DFT results

Calculations on ThRu3 (P63/mmc) with DFT-r2SCAN (remark: the magnetic order is undecided) yield a largest atomic moment of 0.18 μB, a magnetisation of 0.10 T, a size of the spin polarisation at Fermi level of 10 % and a lead of parallel spins over the best other order of 1 meV per magnetic atom. With r2SCAN+rVV10, we obtain for CsBaTa3Ru8In2Sn5 (No. 47) (remark: the magnetic order is undecided) a net moment of 0.03 μB/atom. Calculations on Ir2(SO4)3 (R-3) with the study of doping limits (r2SCAN, against HSE06's band edges) yield a p-type doping limit above the valence-band top of -1.44 eV. Calculations on SrSc2Hf4S12 (strontium scandium hafnium sulfide) (No. 12) with DFT-r2SCAN yield a net moment of 0.00 μB/atom. With DFT-r2SCAN, we obtain for Sc2CoNi2Si (Cmcm) an energy of formation of -0.65 eV/atom. Calculations on PbLuO2 (lead lutetium oxide) (No. 166) with DFT-r2SCAN yield a bulk modulus of 111 GPa. Calculations on the (101) surface of anatase-type ZrO2 (I41/amd) with PET-MAD, on structures that it relaxed and DFT didn't (remark: on (101), O next to Zr, H to O and Zr) yield a barrier to splitting adsorbed H2O by a learned potential, which relaxed the structures of 0.36 eV and a transition-state energy for splitting H2O by a learned potential, which relaxed the structures of -0.49 eV. Calculations on the Cu-Ag-Al compound Cu3Ag4Al4 (No. 139) with a learned potential, on a structure that the potential relaxed and DFT didn't yield a volume by a learned potential, on a structure that it relaxed and DFT didn't of 14.63 Å³ per atom, a formation energy by a learned potential, on a structure that it relaxed and DFT didn't of -0.085 eV per atom and an energy above rivals by a learned potential, on a structure that it relaxed and DFT didn't of 52 meV per atom. Calculations on the Y-W-Pd compound YWPd6 (No. 123) with DFT-r2SCAN yield a bulk modulus of 175 GPa. With derived from HSE06, and from the study of self-trapping (r2SCAN, with the carrier's self-interaction removed), with any spin-orbit correction, we obtain for Rb2GaO2F (No. 33) a calculated band gap, with any spin-orbit shift, less the depth of the self-trapped hole's level of 2.35 eV. With DFT-r2SCAN, we obtain for SrTi3O7 (strontium titanium oxide) (No. 8) a net moment of 0.00 μB/atom. Calculations on the Co-Pt compound Co2Pt9 (No. 164) with DFT-r2SCAN yield a bulk modulus of 252 GPa. Calculations on CaHf15C8N8 (No. 6) with DFT (LDA) yield a bulk modulus of 268 GPa. Calculations on HfV3O6 (hafnium vanadium oxide) (No. 146) with DFT-r2SCAN yield a density of 6.58 g/cm³ and a cohesive energy of 6.63 eV/atom. Calculations on Lu3Si2 (P4/mbm) with DFT-r2SCAN yield a calculated band gap of 0.00 eV. Calculations on Ba9Hg2Se9 (barium mercury selenide) (No. 139) with r2SCAN+rVV10 yield a shear modulus of 18 GPa and a Young's modulus of 47 GPa.